Relaxed structures from a DFT study of interstitial Cr in Al8SbAs7 (F-43m)

They can include metastable forms and reference structures, such as a clean host or a free molecule. Learned potentials proposed many of the starting structures, and made any amorphous part.

A periodic cell (Al32As28CrSb4, charge +2, atomic moments summing to 3.2 μB), relaxed in r2SCAN:
65
Lattice="0 11.485 0 -11.485 0 0 0 0 11.485" pbc="T T T"
As -2.836 2.82 0.004
As -8.635 8.636 0.008
Sb -0.002 11.479 0.003
Al -1.32 4.304 1.443
Cr -4.261 4.357 1.404
Al -10.047 7.171 1.431
Al -7.179 10.054 1.427
Al -4.313 1.344 1.45
Al -9.987 1.48 1.493
Al -7.295 4.238 1.508
Al -4.209 7.279 1.514
Al -1.499 9.988 1.489
As -11.473 2.847 2.891
As -5.756 2.84 2.898
As -2.821 5.733 2.928
As -8.623 5.753 2.884
As -11.467 8.627 2.85
As -5.764 8.602 2.862
As -8.618 11.47 2.865
As -2.86 11.469 2.889
Al -4.258 9.984 4.247
Al -1.431 1.419 4.324
Al -7.293 1.455 4.293
Al -9.989 4.25 4.26
Al -7.183 7.171 4.319
Al -1.42 7.321 4.311
Al -10.055 10.057 4.317
Al -4.312 4.292 4.399
As -11.483 0 5.745
Sb -5.742 0.001 5.743
As -8.617 8.617 5.73
As -8.621 2.882 5.76
As -2.86 2.853 5.759
As -5.752 5.749 5.752
Sb -0.001 5.737 5.751
As -2.89 8.622 5.754
Al -10.056 1.428 7.175
Al -4.255 1.494 7.247
Al -7.176 4.316 7.176
Al -1.5 4.253 7.243
Al -4.319 7.171 7.176
Al -9.995 7.256 7.231
Al -7.253 10.006 7.225
Al -1.43 10.063 7.172
As -8.618 0.013 8.612
As -11.468 2.893 8.604
As -5.762 2.875 8.62
As -8.624 5.739 8.603
As -2.867 5.763 8.615
As -5.729 8.641 8.589
As -0.014 8.623 8.605
As -2.886 11.48 8.613
Al -1.425 1.448 9.927
Al -7.318 7.349 9.9
Al -4.223 4.242 9.95
Al -1.421 7.181 10.046
Al -10.001 10.003 9.976
Al -7.183 1.425 10.056
Al -10.047 4.312 10.058
Al -4.319 10.056 10.057
Sb -5.864 5.803 11.411
As -8.623 2.86 11.476
As -11.47 5.756 11.472
As -2.869 8.611 11.464
As -5.754 11.476 11.479

A periodic cell (Al64As56CrSb8, charge +2, atomic moments summing to 3.3 μB), relaxed in r2SCAN:
129
Lattice="-11.485 0 11.485 0 11.485 11.485 -11.485 11.485 0" pbc="T T T"
As -2.878 2.877 0.003
As -8.608 8.605 0.003
As -2.874 0.015 2.867
As -5.738 2.875 2.87
As -0.013 2.875 2.866
As -8.61 5.747 2.87
As -2.876 5.737 2.87
As -11.474 8.61 2.867
As -5.748 8.609 2.87
As -8.613 11.469 2.866
Al -4.314 4.313 4.308
Al -7.173 7.171 4.308
Al -10.054 10.051 4.321
Al -12.919 12.92 4.321
Sb -5.745 0.006 5.741
As -8.609 2.876 5.75
As -2.875 2.876 5.735
As -5.743 5.742 5.74
Sb -0.005 5.743 5.739
As -14.346 8.627 5.745
As -8.611 8.61 5.735
As -2.877 8.605 5.75
As -11.487 11.485 5.742
Sb -5.74 11.478 5.742
As -8.626 14.343 5.745
Al -7.168 4.317 7.17
Al -9.986 7.247 7.238
Al -4.318 7.166 7.171
Al -7.247 9.984 7.24
Al -12.909 10.063 7.18
Al -10.064 12.907 7.18
Al -15.725 12.986 7.238
Al -12.984 15.725 7.238
As -8.622 0.008 8.617
As -11.476 2.862 8.618
As -5.749 2.882 8.624
As -8.605 5.736 8.624
As -2.882 5.746 8.623
As -11.492 8.614 8.61
As -5.738 8.603 8.625
As -0.009 8.621 8.617
As -14.357 11.48 8.609
As -8.615 11.491 8.611
As -2.863 11.475 8.618
As -11.481 14.355 8.61
Al -10.077 4.327 10.037
Al -12.924 7.186 10.048
Al -7.272 7.269 10.004
Al -15.785 10.046 10.046
Al -10.003 10.002 9.978
Al -4.328 10.076 10.036
Al -18.642 12.891 10.035
Al -7.186 12.924 10.047
Al -12.968 12.967 9.978
Al -15.701 15.7 10.003
Al -10.049 15.785 10.046
Al -12.894 18.641 10.034
As -8.672 2.811 11.427
As -2.81 8.673 11.425
As -11.494 5.745 11.482
As -14.362 8.609 11.479
As -8.633 8.633 11.496
As -17.226 11.473 11.482
Sb -11.486 11.485 11.487
As -5.745 11.495 11.481
As -14.34 14.336 11.496
As -8.611 14.361 11.478
Sb -17.228 17.225 11.524
As -11.477 17.226 11.483
Sb -5.743 17.225 11.484
Al -12.928 4.316 12.915
Al -10.072 7.193 12.897
Al -18.656 10.04 12.915
Al -7.195 10.076 12.897
Al -15.776 12.891 12.897
Al -4.316 12.928 12.915
Al -18.829 15.616 12.913
Al -12.898 15.775 12.896
Al -10.044 18.654 12.915
Al -15.623 18.836 12.91
Al -15.737 7.233 12.978
Al -12.983 9.985 12.967
Al -21.502 12.953 12.999
Al -9.989 12.984 12.966
Al -7.235 15.735 12.979
Al -12.955 21.502 13
As -11.487 8.61 14.358
As -5.754 8.607 14.359
As -14.358 11.479 14.359
As -8.614 11.489 14.358
As -17.216 14.358 14.36
As -11.484 14.359 14.359
As -20.083 17.237 14.36
Cr -17.222 17.226 14.372
As -14.371 17.214 14.36
Al -12.99 7.232 15.731
Al -15.736 9.977 15.732
Al -18.746 12.96 15.749
Al -7.234 12.99 15.732
Al -21.489 15.711 15.748
Al -9.979 15.736 15.731
Al -12.969 18.744 15.748
Al -15.712 21.492 15.747
Al -10.082 10.081 15.774
Al -12.888 12.886 15.774
Al -15.673 15.663 15.894
Al -18.782 18.785 15.894
As -11.486 11.484 17.237
As -17.227 17.225 17.161
Sb -11.482 17.224 17.225
As -8.685 8.684 17.287
As -14.285 14.283 17.287
Al -18.683 15.772 18.643
Al -15.773 18.681 18.643
Al -12.925 10.044 18.652
Al -10.046 12.923 18.652
Al -15.749 12.952 18.749
Al -12.954 15.747 18.749
Al -21.503 18.704 18.747
Al -18.706 21.501 18.748
As -17.235 14.366 20.088
As -20.09 17.219 20.089
As -14.366 17.234 20.089
As -17.221 20.088 20.089
Al -12.988 12.987 21.482
Al -15.737 15.737 21.473
Al -18.717 18.715 21.474
Al -21.467 21.466 21.481
Sb -11.484 11.484 22.955

A periodic cell (Al64As56CrSb8, charge +1, atomic moments summing to 3.7 μB), relaxed in r2SCAN:
129
Lattice="-11.485 0 11.485 0 11.485 11.485 -11.485 11.485 0" pbc="T T T"
As -2.872 2.869 0.009
As -2.883 0.017 2.886
As -5.729 2.863 2.887
Al -4.296 4.315 4.31
Cr -10.026 7.236 4.275
Al -7.099 7.185 4.303
Al -10.041 10.129 4.299
Al -12.911 12.93 4.309
As -2.866 2.874 5.737
As -5.73 5.738 5.749
Sb -17.223 11.487 5.746
As -11.488 11.496 5.747
As -8.607 2.875 5.753
As -14.351 8.619 5.751
As -8.556 8.668 5.772
Al -7.163 4.307 7.178
Al -4.296 7.176 7.171
Al -12.917 10.061 7.177
Al -10.05 12.93 7.17
Al -15.727 12.982 7.233
Al -12.974 15.737 7.234
Al -9.99 7.233 7.261
Al -7.188 10.04 7.304
As -8.608 0.01 8.608
As -11.472 2.857 8.629
As -8.606 5.732 8.611
As -2.867 5.749 8.611
As -14.372 5.754 8.631
As -17.215 8.618 8.608
As -11.491 8.618 8.61
As -5.728 8.6 8.625
As -14.354 11.485 8.614
As -8.627 11.501 8.626
As -2.873 11.478 8.617
As -17.225 14.355 8.615
As -11.477 14.359 8.611
As -5.749 14.355 8.617
Al -7.239 7.234 10
Al -9.991 9.987 9.999
Al -15.79 10.054 10.05
Al -12.974 12.982 9.987
Al -15.728 15.736 9.987
Al -10.05 15.8 10.041
Al -12.912 18.662 10.04
Al -10.052 4.316 10.059
Al -12.909 7.174 10.059
Al -4.312 10.054 10.055
Al -18.656 12.92 10.05
Al -7.172 12.918 10.057
As -8.608 2.877 11.475
As -11.484 5.742 11.488
Sb -17.229 5.756 11.489
As -20.079 8.632 11.471
As -14.348 8.617 11.475
As -8.612 8.614 11.494
As -2.882 8.6 11.47
Sb -22.957 11.485 11.486
As -17.216 11.493 11.476
Sb -11.488 11.486 11.484
As -5.74 11.487 11.484
As -8.627 14.347 11.473
As -14.355 14.355 11.484
Sb -17.223 17.224 11.483
As -11.49 17.222 11.474
Al -10.044 18.672 12.841
Al -12.915 4.311 12.917
Al -10.052 7.174 12.919
Al -18.645 10.065 12.904
Al -7.171 10.055 12.916
Al -15.79 12.92 12.915
Al -4.313 12.918 12.916
Al -7.192 15.673 12.936
Al -12.918 15.792 12.908
Al -13.048 21.527 12.93
Al -15.715 7.238 12.975
Al -12.974 9.99 12.981
Al -21.473 12.996 12.974
Al -9.992 12.97 12.983
Al -18.72 15.737 12.98
Al -15.74 18.72 12.983
As -17.212 8.632 14.339
As -20.078 11.5 14.337
As -8.565 17.204 14.308
As -11.517 20.156 14.296
As -11.486 2.877 14.355
As -14.349 5.74 14.355
As -8.611 5.75 14.355
As -11.476 8.615 14.356
As -5.75 8.614 14.356
As -14.349 11.495 14.353
As -8.613 11.477 14.357
As -17.215 14.362 14.353
As -11.493 14.36 14.352
As -14.351 17.217 14.351
Al -12.972 7.239 15.733
Al -15.715 9.995 15.732
Al -18.714 12.995 15.733
Al -7.239 12.971 15.737
Al -21.472 15.74 15.732
Al -9.993 15.709 15.737
Al -13.002 18.72 15.733
Al -15.74 21.471 15.735
Al -10.052 10.052 15.796
Al -12.91 12.911 15.797
Al -15.799 15.801 15.796
Al -18.66 18.659 15.796
Sb -11.482 5.745 17.226
As -14.349 8.616 17.231
As -8.611 8.615 17.221
Sb -17.227 11.483 17.215
As -11.484 11.483 17.228
As -14.37 14.341 17.217
As -20.095 14.362 17.23
As -17.228 17.227 17.228
Sb -11.563 17.149 17.306
Al -12.916 10.055 18.66
Al -10.052 12.911 18.654
Al -15.742 12.97 18.728
Al -18.657 15.797 18.659
Al -21.473 18.723 18.716
Al -15.799 18.659 18.654
Al -18.72 21.476 18.718
Al -13.059 15.655 18.803
As -11.486 8.616 20.094
As -20.095 17.225 20.094
Al -12.984 12.97 21.486
Al -15.743 15.728 21.488
Al -18.715 18.723 21.459
Al -21.473 21.481 21.459

A periodic cell (Al64As56CrSb8, charge +3, atomic moments summing to 2.7 μB), relaxed in r2SCAN:
129
Lattice="-11.485 0 11.485 0 11.485 11.485 -11.485 11.485 0" pbc="T T T"
As -5.741 2.868 2.874
As -2.87 5.731 2.874
As -8.619 5.752 2.875
As -5.745 8.613 2.877
As -11.468 8.683 2.883
As -14.305 11.496 2.884
Cr -11.485 11.484 2.851
As -8.662 11.466 2.883
As -11.503 14.28 2.881
Al -4.341 4.335 4.295
Al -7.145 7.144 4.295
Al -9.937 9.947 4.466
Al -13.037 13.02 4.464
Sb -0.01 5.729 5.723
Sb -11.475 5.752 5.726
As -2.866 8.612 5.744
As -11.488 11.484 5.722
Sb -5.748 11.473 5.732
As -2.946 2.941 5.817
As -5.742 5.74 5.756
As -8.542 8.541 5.813
As -14.369 8.609 5.77
As -8.605 14.361 5.772
Al -7.184 4.301 7.166
Al -4.303 7.181 7.167
Al -12.943 10.025 7.199
Al -10.028 12.941 7.198
Al -10.009 7.211 7.277
Al -7.213 10.006 7.279
Al -15.763 12.958 7.277
Al -12.962 15.758 7.277
As -11.478 2.87 8.607
As -5.752 2.883 8.619
As -14.359 5.748 8.614
As -8.603 5.731 8.618
As -2.883 5.751 8.619
As -17.223 8.615 8.611
As -11.49 8.614 8.628
As -5.735 8.601 8.62
As -0.01 8.612 8.606
As -14.352 11.481 8.626
As -8.618 11.488 8.627
As -2.871 11.474 8.608
As -11.48 14.353 8.626
As -5.751 14.354 8.613
As -8.615 17.223 8.612
Al -10.074 4.337 10.03
Al -7.25 7.246 10.002
Al -9.991 9.988 10.008
Al -4.342 10.074 10.031
Al -18.63 12.893 10.027
Al -12.978 12.979 10.008
Al -15.722 15.721 10.001
Al -12.897 18.631 10.029
Al -12.933 7.171 10.062
Al -15.797 10.039 10.059
Al -7.177 12.932 10.062
Al -10.039 15.799 10.061
As -8.545 2.934 11.413
As -2.939 8.548 11.414
As -11.488 5.735 11.494
Sb -5.743 5.741 11.467
As -20.085 8.603 11.483
As -14.354 8.617 11.485
As -8.619 8.611 11.504
As -17.225 11.486 11.493
Sb -11.485 11.483 11.489
As -5.745 11.485 11.494
As -14.352 14.355 11.502
As -8.62 14.354 11.487
As -2.892 14.368 11.483
As -11.485 17.231 11.494
Sb -5.745 17.227 11.483
Sb -11.486 22.967 11.485
Al -12.948 4.31 12.891
Al -10.061 7.174 12.923
Al -18.644 10.023 12.892
Al -7.185 10.057 12.921
Al -15.786 12.912 12.923
Al -4.322 12.943 12.895
Al -21.352 13.083 12.873
Al -12.911 15.791 12.923
Al -10.024 18.656 12.891
Al -13.098 21.363 12.875
Al -15.731 7.236 12.968
Al -12.977 9.991 12.985
Al -9.995 12.977 12.986
Al -7.242 15.734 12.97
Al -18.694 15.759 12.999
Al -15.763 18.694 12.998
As -8.619 5.741 14.356
As -11.478 8.614 14.355
As -5.752 8.615 14.354
As -14.354 11.49 14.357
As -8.618 11.478 14.356
As -17.22 14.354 14.356
As -11.492 14.355 14.356
As -14.351 17.226 14.355
Al -12.978 7.244 15.722
Al -15.72 9.99 15.728
Al -7.251 12.977 15.726
Al -9.992 15.723 15.725
Al -10.057 10.055 15.792
Al -12.914 12.913 15.791
Al -18.721 13.015 15.757
Al -21.442 15.718 15.754
Al -15.798 15.802 15.811
Al -18.661 18.654 15.81
Al -13.015 18.732 15.757
Al -15.74 21.44 15.757
As -8.616 8.616 17.214
As -11.485 11.485 17.22
Sb -5.741 11.494 17.213
As -14.353 14.356 17.212
As -8.62 14.352 17.229
As -17.23 17.229 17.235
Al -12.912 10.057 18.642
Al -10.06 12.91 18.645
Al -15.736 12.998 18.714
Al -12.996 15.74 18.713
Al -18.647 15.808 18.675
Al -15.809 18.647 18.674
Al -21.462 18.715 18.71
Al -18.719 21.462 18.713
As -8.618 11.492 20.093
Al -13.025 13.022 21.456
Al -15.749 15.745 21.46
Al -18.71 18.711 21.46
Al -21.437 21.432 21.454

A periodic cell (Al64As56CrSb8, charge +2, atomic moments summing to 3.2 μB), relaxed in r2SCAN:
129
Lattice="-11.485 0 11.485 0 11.485 11.485 -11.485 11.485 0" pbc="T T T"
As -2.875 2.878 0.016
As -8.592 8.608 0.015
As -2.864 0.025 2.867
As -5.735 2.892 2.869
As -0.012 2.878 2.879
As -2.87 5.744 2.873
As -8.599 5.766 2.861
As -11.471 8.624 2.87
As -8.611 11.488 2.88
Al -4.308 4.329 4.311
Al -7.178 7.202 4.312
Al -10.048 10.065 4.315
Al -12.904 12.924 4.326
As -8.649 2.934 5.737
As -2.866 2.892 5.738
As -5.732 5.774 5.734
As -8.613 8.628 5.742
As -11.478 11.493 5.747
Sb -11.482 5.748 5.757
As -14.333 8.6 5.763
As -8.614 14.363 5.751
Cr -7.201 1.456 7.206
Al -7.185 4.431 7.183
Al -4.31 7.201 7.18
Al -9.997 7.268 7.237
Al -7.238 10.007 7.241
Al -12.901 10.068 7.176
Al -10.047 12.927 7.178
Al -15.68 12.976 7.235
Al -12.962 15.741 7.243
As -11.504 2.899 8.63
As -5.738 2.934 8.649
As -14.359 5.758 8.621
As -8.635 5.775 8.637
As -2.859 5.765 8.603
As -17.207 8.618 8.622
As -11.496 8.626 8.621
As -5.738 8.628 8.616
As -0.012 8.608 8.595
As -14.349 11.479 8.629
As -8.614 11.5 8.617
As -2.876 11.488 8.614
As -11.474 14.364 8.617
As -5.747 14.363 8.617
As -8.611 17.226 8.614
As -8.656 0.014 8.658
Al -7.235 7.269 9.998
Al -9.987 10.002 9.99
Al -7.175 12.926 10.05
Al -12.962 12.989 9.994
Al -15.666 15.786 10.038
Al -10.063 4.331 10.065
Al -12.916 7.183 10.058
Al -15.786 10.058 10.069
Al -4.311 10.065 10.051
Al -10.051 15.804 10.054
Al -12.913 18.664 10.059
Al -18.663 12.931 10.162
Sb -11.477 0.032 11.48
As -8.627 2.9 11.507
Sb -17.216 5.749 11.486
Sb -5.756 5.749 11.484
As -11.49 5.752 11.494
As -14.354 8.617 11.486
As -8.618 8.626 11.499
As -2.865 8.625 11.475
As -17.213 11.484 11.508
Sb -11.485 11.483 11.49
As -5.743 11.492 11.481
As -14.344 14.353 11.499
As -8.614 14.364 11.477
As -11.482 17.237 11.485
Al -12.919 4.319 12.922
Al -10.055 7.183 12.92
Al -18.659 10.063 12.936
Al -7.173 10.068 12.904
Al -15.79 12.931 12.937
Al -4.323 12.924 12.906
Al -12.913 15.81 12.915
Al -10.055 18.664 12.916
Al -15.733 7.245 12.985
Al -12.981 9.996 12.984
Al -21.474 12.988 13.007
Al -9.99 12.99 12.966
Al -18.717 15.746 13.005
Al -7.24 15.741 12.964
Al -15.717 18.714 12.963
Al -12.966 21.468 12.971
As -5.759 8.598 14.334
As -11.496 14.354 14.346
As -8.618 5.759 14.363
As -17.231 8.623 14.359
As -11.482 8.617 14.358
As -14.356 11.493 14.359
As -8.625 11.48 14.352
As -17.22 14.365 14.363
As -14.352 17.227 14.355
Al -15.639 21.356 15.64
Al -12.983 7.246 15.735
Al -15.735 10.001 15.738
Al -18.72 12.99 15.743
Al -7.234 12.98 15.681
Al -21.473 15.734 15.736
Al -10.035 15.789 15.666
Al -12.961 18.716 15.721
Al -10.065 10.059 15.789
Al -12.934 12.93 15.793
Al -15.793 15.802 15.797
Al -18.654 18.647 15.799
Sb -11.484 5.751 17.218
As -14.356 8.623 17.234
As -8.618 8.62 17.211
Sb -17.227 11.494 17.23
As -11.504 11.485 17.216
As -14.359 14.364 17.224
As -17.226 17.227 17.229
Sb -17.156 22.906 17.152
Al -12.933 10.064 18.661
Al -10.157 12.934 18.663
Al -15.739 12.99 18.723
Al -13.001 15.746 18.72
Al -18.658 15.796 18.661
Al -15.796 18.647 18.657
Al -21.471 18.711 18.721
Al -18.728 21.412 18.733
Al -13.003 12.988 21.476
Al -15.732 15.734 21.475
Al -18.717 18.711 21.474
Al -21.525 21.393 21.528

A periodic cell (Al64As56CrSb8, charge +2, atomic moments summing to 3.3 μB), relaxed in r2SCAN:
129
Lattice="-11.485 0 11.485 0 11.485 11.485 -11.485 11.485 0" pbc="T T T"
As -2.879 2.875 0.007
As -5.761 8.609 2.847
As -2.87 0.007 2.877
As -5.737 2.88 2.887
As -0.009 2.874 2.872
As -11.472 8.611 2.88
Al -7.284 7.063 4.163
Al -4.291 4.327 4.292
Al -10.046 10.071 4.292
Al -12.917 12.918 4.306
As -2.88 2.877 5.733
Sb -11.477 5.753 5.74
As -5.743 5.807 5.741
As -14.357 8.614 5.746
As -8.549 8.609 5.727
Cr -5.727 8.594 5.702
Sb -5.742 11.445 5.743
As -11.48 11.477 5.738
As -8.606 14.348 5.742
As -8.606 2.879 5.75
As -2.936 8.613 5.759
Al -7.197 4.329 7.193
Al -12.919 10.05 7.167
Al -10.068 12.93 7.154
Al -15.737 12.977 7.228
Al -12.957 15.706 7.22
Al -4.222 7.076 7.334
Al -9.972 7.221 7.255
Al -7.302 10.047 7.375
As -8.616 0.008 8.606
As -11.478 2.874 8.612
As -5.749 2.881 8.596
As -8.615 5.737 8.64
As -11.478 8.612 8.599
As -0.013 8.613 8.604
As -14.354 11.481 8.603
As -2.862 11.478 8.644
As -11.474 14.348 8.615
As -5.746 14.341 8.595
As -8.617 17.215 8.603
As -5.725 8.606 8.656
As -8.661 11.537 8.666
As -14.287 17.165 8.689
Al -12.913 7.17 10.039
Al -7.253 7.221 10.034
Al -10.006 9.97 10.012
Al -15.798 10.055 10.032
Al -18.668 12.925 10.038
Al -12.982 12.973 9.983
Al -15.754 15.706 10.018
Al -10.048 15.796 10.045
Al -10.065 4.306 10.068
Al -4.289 10.072 10.101
Al -7.152 12.931 10.073
Al -12.891 18.682 10.084
As -8.608 2.875 11.478
As -11.486 5.753 11.485
As -14.356 8.616 11.46
As -8.619 8.615 11.511
As -17.228 11.489 11.464
Sb -11.483 11.49 11.48
As -5.744 11.489 11.505
Sb -0.001 11.482 11.485
As -14.351 14.35 11.49
As -8.618 14.347 11.472
Sb -17.22 17.222 11.51
As -11.485 17.216 11.482
As -14.349 20.095 11.502
Al -12.907 4.306 12.901
Al -15.718 7.224 12.945
Al -10.061 7.17 12.932
Al -18.681 10.073 12.875
Al -7.174 10.054 12.936
Al -15.82 12.937 12.888
Al -4.304 12.923 12.931
Al -7.215 15.702 12.946
Al -12.922 15.797 12.92
Al -10.081 18.683 12.88
Al -12.96 9.97 12.95
Al -21.488 12.998 12.964
Al -9.986 12.971 12.981
Al -18.73 15.729 12.993
Al -15.731 18.723 13.002
Al -12.973 21.486 12.994
As -14.356 5.736 14.332
As -20.109 11.478 14.328
As -14.301 11.549 14.29
As -11.494 14.348 14.348
As -8.686 17.161 14.272
As -8.615 5.748 14.363
As -11.494 8.615 14.371
As -8.617 11.481 14.365
As -17.223 14.343 14.372
As -14.352 17.215 14.365
As -17.233 20.099 14.365
Al -15.646 10.067 15.593
Al -13 7.222 15.716
Al -18.751 12.963 15.706
Al -7.235 12.977 15.74
Al -21.48 15.737 15.727
Al -10.015 15.706 15.745
Al -12.984 18.726 15.737
Al -15.733 21.477 15.736
Al -10.053 10.052 15.802
Al -12.898 12.935 15.812
Al -15.801 15.8 15.803
Al -18.66 18.662 15.799
Sb -11.492 5.753 17.228
As -8.614 8.615 17.222
As -11.491 11.48 17.23
Sb -5.743 11.482 17.226
As -14.363 14.349 17.225
As -17.228 17.229 17.226
Al -18.654 15.799 18.65
Al -12.924 10.075 18.68
Al -10.054 12.92 18.663
Al -15.7 12.964 18.747
Al -12.975 15.738 18.727
Al -21.471 18.727 18.717
Al -15.797 18.662 18.654
Al -18.724 21.478 18.718
As -14.357 17.233 20.09
As -17.224 20.099 20.089
Al -12.969 12.998 21.491
Al -15.726 15.73 21.462
Al -18.725 18.723 21.453
Al -21.482 21.488 21.461
Sb -17.234 17.226 22.947
As -20.104 20.097 22.952

A periodic cell (Al32As28CrSb4, charge +2, atomic moments summing to 3.2 μB), relaxed in r2SCAN:
65
Lattice="0 11.485 0 -11.485 0 0 0 0 11.485" pbc="T T T"
As -8.643 2.86 0.028
As -0.017 5.726 0.01
As -8.645 8.58 0.019
As -2.88 8.581 0.032
As -5.792 11.436 0.049
Sb -0.009 11.454 0.049
As -2.886 2.848 0.074
Sb -5.762 5.726 0.052
Al -4.355 1.382 1.543
Al -10.008 1.481 1.525
Al -7.262 4.222 1.526
Al -1.406 4.347 1.5
Al -10.078 7.146 1.458
Al -4.265 7.223 1.529
Al -7.247 9.981 1.494
Al -1.515 9.961 1.527
As -0.026 2.847 2.894
As -5.768 2.855 2.91
As -8.631 5.729 2.888
As -2.896 5.721 2.9
As -5.772 8.588 2.9
As -0.008 8.593 2.889
As -8.639 11.457 2.9
As -2.884 11.453 2.91
Al -1.449 1.407 4.328
Al -7.258 1.464 4.268
Al -10.013 4.237 4.254
Al -4.334 4.295 4.329
Al -7.207 7.153 4.333
Al -1.501 7.214 4.259
Al -10.073 10.021 4.335
Al -4.276 9.962 4.266
As -2.861 2.881 5.737
As -8.651 2.831 5.753
Sb -11.483 5.738 5.753
As -5.759 5.725 5.754
As -8.625 8.601 5.762
As -2.905 8.572 5.752
Sb -5.763 11.453 5.771
As -0.017 11.468 5.753
Al -7.272 4.346 7.112
Al -1.408 9.966 7.113
Al -10.078 1.402 7.191
Al -4.257 1.507 7.164
Al -1.49 4.25 7.236
Al -4.337 7.149 7.19
Al -10.003 7.228 7.25
Al -7.257 9.967 7.264
As -11.48 2.877 8.609
As -5.816 2.887 8.61
As -8.635 5.718 8.645
As -2.862 5.746 8.608
As -5.764 8.577 8.627
As -0.028 8.595 8.639
As -2.861 11.407 8.623
As -8.645 11.461 8.626
Cr -4.284 1.458 10.009
Al -1.421 1.474 9.979
Al -4.276 4.322 9.967
Al -7.253 7.209 10.011
Al -10.016 9.97 10.004
Al -7.276 1.402 10.085
Al -10.072 4.292 10.08
Al -1.449 7.157 10.078
Al -4.342 9.948 10.093

A periodic cell (Al32As28CrSb4, charge +3, atomic moments summing to 2.7 μB), relaxed in r2SCAN:
65
Lattice="0 11.485 0 -11.485 0 0 0 0 11.485" pbc="T T T"
Sb -11.481 0.021 0.002
As -5.744 0.022 0.003
As -2.882 2.884 0.019
Sb -5.744 5.771 0.002
Al -10.052 7.199 1.316
Al -4.32 1.447 1.43
Al -7.177 4.205 1.437
Al -1.443 4.322 1.43
Al -7.165 10.085 1.423
Al -1.566 10.077 1.435
Al -9.991 1.523 1.502
Al -4.241 7.261 1.502
As -8.586 5.782 2.844
As -11.475 8.668 2.838
As -8.597 0.032 2.856
As -2.879 0.034 2.895
As -5.735 2.889 2.894
As -0.029 2.887 2.88
As -2.879 5.735 2.88
As -5.733 8.654 2.856
Al -7.243 1.523 4.25
Al -9.953 4.209 4.21
Al -1.559 7.3 4.208
Al -4.242 10.008 4.25
Al -1.44 1.449 4.334
Al -4.317 4.324 4.333
Cr -10.073 7.193 4.332
Al -7.057 7.2 4.312
Al -10.05 10.191 4.311
Sb -5.745 0.019 5.739
As -2.895 2.871 5.743
As -8.579 8.669 5.734
As -0.019 0.026 5.763
As -8.623 2.888 5.771
As -5.738 5.745 5.763
Sb -0.085 5.682 5.83
As -2.878 8.629 5.772
Al -10.075 1.449 7.184
Al -7.172 4.322 7.187
Al -4.318 7.177 7.184
Al -1.444 10.079 7.187
Al -4.263 1.503 7.262
Al -9.95 7.301 7.304
Al -7.176 10.077 7.312
Al -1.606 4.162 7.351
As -8.637 0.034 8.622
As -2.882 0.005 8.625
As -5.762 2.885 8.625
As 0.001 2.872 8.639
As -8.622 5.736 8.622
As -2.896 5.769 8.639
As -5.733 8.616 8.622
As -0.029 8.63 8.622
Al -1.518 1.503 10.006
Al -4.263 4.248 10.006
Al -7.243 7.26 9.985
Al -9.991 10.008 9.986
Al -7.171 1.448 10.064
Al -10.074 4.324 10.061
Al -1.44 7.177 10.061
Al -4.319 10.08 10.063
As -8.635 2.889 11.478
As -0.02 5.745 11.481
As -2.877 8.616 11.477
As -8.598 8.654 11.476

A periodic cell (Al32As28CrSb4, charge +3, net moment 3 μB), relaxed in HSE06:
65
Lattice="0 11.485 0 -11.485 0 0 0 0 11.485" pbc="T T T"
As -2.911 2.863 0.013
As -0.022 5.717 0.039
As -8.618 8.57 0.012
Sb -0.037 11.444 0.015
As -5.765 11.459 0.039
Al -4.325 1.429 1.427
Al -9.88 1.603 1.372
Al -1.482 4.278 1.423
Al -10.052 7.157 1.427
Al -1.636 9.85 1.396
Al -7.204 9.999 1.423
Al -7.222 4.26 1.52
Al -4.305 7.176 1.525
Cr -11.476 -0.001 2.853
As -5.759 2.834 2.884
As -0.05 2.757 2.899
As -8.648 5.723 2.884
As -2.882 5.71 2.889
As -5.772 8.598 2.889
As -0.006 8.667 2.892
As -8.724 11.431 2.899
As -2.817 11.475 2.894
Al -7.281 1.505 4.274
Al -9.978 4.2 4.274
Al -4.361 4.31 4.319
Al -7.172 7.12 4.319
Al -1.546 7.234 4.274
Al -4.249 9.935 4.275
Al -1.58 1.507 4.492
Al -9.974 9.901 4.494
Sb -0.03 5.712 5.713
Sb -5.771 11.452 5.713
As -0.025 11.457 5.733
As -8.627 2.855 5.782
As -2.973 2.916 5.832
As -5.765 5.716 5.764
As -8.565 8.507 5.833
As -2.906 8.575 5.786
Al -10.056 1.426 7.192
Al -7.187 4.294 7.197
Al -4.346 7.136 7.203
Al -1.479 10.002 7.195
Al -4.309 1.448 7.272
Al -1.505 4.257 7.272
Al -10.034 7.172 7.273
Al -7.226 9.977 7.273
As -5.773 2.848 8.625
As -0.014 2.842 8.627
As -8.633 5.708 8.625
As -2.894 5.728 8.63
As -5.754 8.588 8.63
As -0.033 8.594 8.637
As -2.887 11.448 8.637
As -8.64 11.468 8.627
Al -7.162 1.39 10.044
Al -1.551 1.519 10
Al -4.279 4.231 9.989
Al -10.092 4.32 10.044
Al -7.25 7.202 9.988
Al -9.964 9.929 10
Al -1.448 7.12 10.058
Al -4.362 10.034 10.058
As -8.549 2.933 11.41
As -2.97 8.511 11.437
Sb -5.762 5.719 11.477
